* La3YIn4S12 in Pm: PBEsol transverse speed of sound in a polycrystal 2.200 km/s, elastic Debye temperature 261.0 K
* Ti3AlCo4 in Im-3m: PET-OMat-S (machine-learned potential) transverse speed of sound in a polycrystal 3.566 km/s, elastic Debye temperature 504.7 K
* CdSnGeZnSe4 in Pm: PBEsol transverse speed of sound in a polycrystal 1.553 km/s, elastic Debye temperature 176.4 K
* ordered Zr3Se1.5S0.5 in Amm2: rVV10 transverse speed of sound in a polycrystal 2.717 km/s, elastic Debye temperature 319.8 K
* Ga4Al2As5Sb in P3m1: HSE06 transverse speed of sound in a polycrystal 2.982 km/s, elastic Debye temperature 341.6 K
* Mg2Hg4Te3Se3 in P1: PET-OMat-S (machine-learned potential) transverse speed of sound in a polycrystal 1.451 km/s, elastic Debye temperature 151.7 K
* VRu2 in Immm: PBEsol transverse speed of sound in a polycrystal 3.132 km/s, elastic Debye temperature 442.1 K
* MgAs2O6 in C2/m: HSE06 transverse speed of sound in a polycrystal 3.086 km/s, elastic Debye temperature 436.9 K
* Be2CdSe3 in Cc: HISS transverse speed of sound in a polycrystal 2.769 km/s, elastic Debye temperature 337.0 K
* Ag4Ge2Te5S in Cm: PBEsol transverse speed of sound in a polycrystal 1.542 km/s, elastic Debye temperature 169.2 K
* Ta4MoW in Cmmm: EAM (force field) transverse speed of sound in a polycrystal 2.291 km/s, elastic Debye temperature 296.5 K
* Zn4SeS2Te in I-4: Stillinger-Weber (force field) transverse speed of sound in a polycrystal 2.687 km/s, elastic Debye temperature 315.6 K
* Hf2Pd3Pt3 in Fmmm: PET-OMAD-S (machine-learned potential) transverse speed of sound in a polycrystal 2.465 km/s, elastic Debye temperature 327.4 K
* Co2Ag3 in R-3m: PBEsol transverse speed of sound in a polycrystal 2.271 km/s, elastic Debye temperature 312.5 K
* HfSiGe2O8 in C2/m: PBEsol transverse speed of sound in a polycrystal 4.373 km/s, elastic Debye temperature 678.7 K
* NiAl in Pmmn: PBEsol transverse speed of sound in a polycrystal 3.421 km/s, elastic Debye temperature 499.6 K
* Sc2In2YN5 in C2/m: PBEsol transverse speed of sound in a polycrystal 4.115 km/s, elastic Debye temperature 588.8 K
* Mg2Ni3PdAl2 in I4mm: PET-OMat-S (machine-learned potential) transverse speed of sound in a polycrystal 2.740 km/s, elastic Debye temperature 382.4 K
* Ca3S2Se in Immm: PBEsol transverse speed of sound in a polycrystal 3.544 km/s, elastic Debye temperature 408.4 K
* Pd3PtAg2Ga2 in I4mm: SevenNet-l3i5 (machine-learned potential) transverse speed of sound in a polycrystal 1.619 km/s, elastic Debye temperature 217.0 K
* DyYV2O8 in I-4m2: MACE-MPA-0 (machine-learned potential) transverse speed of sound in a polycrystal 3.172 km/s, elastic Debye temperature 440.6 K
* Sc2InYN4 in Cm: PBEsol transverse speed of sound in a polycrystal 4.444 km/s, elastic Debye temperature 635.6 K
* CdCo3O4 in R-3m: PBEsol (remark: not the ground state) transverse speed of sound in a polycrystal 1.853 km/s, elastic Debye temperature 291.5 K
* Y4Co4Si3Ge in I4mm: PET-OMat-S (machine-learned potential) transverse speed of sound in a polycrystal 3.037 km/s, elastic Debye temperature 385.6 K
* CSi9 in I-4: PBEsol transverse speed of sound in a polycrystal 5.371 km/s, elastic Debye temperature 681.2 K
* Mn2ReFeB4 in Pm: PET-OMat-S (machine-learned potential) transverse speed of sound in a polycrystal 3.895 km/s, elastic Debye temperature 624.6 K
* Cs2BrClF4 in P2/m: PET-MAD-S 1.6 (machine-learned potential) transverse speed of sound in a polycrystal 1.372 km/s, elastic Debye temperature 151.5 K
* Ge3Si11 in R3m: PBEsol transverse speed of sound in a polycrystal 4.433 km/s, elastic Debye temperature 533.4 K
* ScGaAlN3 in Imm2: PBEsol transverse speed of sound in a polycrystal 5.102 km/s, elastic Debye temperature 790.2 K
* Ge3C in R3m: PBEsol transverse speed of sound in a polycrystal 2.964 km/s, elastic Debye temperature 381.2 K
* Ca4TaNbN6 in C2: HSE06 transverse speed of sound in a polycrystal 3.485 km/s, elastic Debye temperature 467.2 K
* Sc4Zr2ZnGaC2 in I4/mmm: PBEsol transverse speed of sound in a polycrystal 4.339 km/s, elastic Debye temperature 548.6 K